DFT results

PBE0-D3(BJ) on r2SCAN+rVV10 geometries run on bridged organosilica glass (SiCOH) with 25% CH2 and 75% O bridges (simulated as Si32C16O48H32), reaction Si-O + HBr → Si-Br + H-O of one molecule with one Si-O bond, single typical site: bond length 1.6 Å, Si under attack with 4 O neighbors, departing O with 2 Si neighbors and a bond angle of 158° (remark: the glass is a bond-switching model) finished: calculated supercell bandgap at the Γ point prior to insertion of the molecule = 7.13 eV, calculated supercell band gap at Γ with the unreacted molecule nearby = 7.13 eV
PBE0-D3(BJ) on r2SCAN+rVV10 geometries run on a-SiN:H with 20 at.% H (Si44N62H26 model), reaction Si-H + H2S → Si-SH + H2 of one molecule with one Si-H bond, cleavage of one typical 1.48 Å bond between the attacked Si (bonded to 1 H, 3 N) and H (bonded to 1 Si) (remark: the glass is a bond-switching model) finished: calculated supercell bandgap at the Γ point prior to insertion of the molecule = 6.19 eV, calculated supercell band gap at Γ with the unreacted molecule nearby = 6.09 eV, calculated Eg(Γ) at the transition state = 5.84 eV, calculated zone-center band gap of the reacted supercell = 6.10 eV
r2SCAN+rVV10 run on amorphous phase of Ta3N5, reaction Ta-N + HF → Ta-F + H-N of one molecule with one Ta-N bond, one typical bond, r = 2.07 Å, θ(Ta–N–Ta) = 103°/121° to it, nearest neighbors of attacked Ta: 5 N, of leaving N: 3 Ta (remark: a learned potential made the glass; the molecule splits at another bond first; the attacked bond doesn't fully break) finished: calculated zone-center band gap of the reacted supercell = 1.74 eV
PBE0-D3(BJ) on r2SCAN+rVV10 geometries run on amorphous phase of Si3N4, reaction Si-N + NH3 → Si-NH2 + H-N of one molecule with one Si-N bond, one typical bond, r = 1.74 Å, θ(Si–N–Si) = 118°/124° to it, nearest neighbors of attacked Si: 4 N, of leaving N: 3 Si (remark: a learned potential made the glass) finished: calculated supercell bandgap at the Γ point prior to insertion of the molecule = 5.17 eV, calculated supercell band gap at Γ with the unreacted molecule nearby = 5.08 eV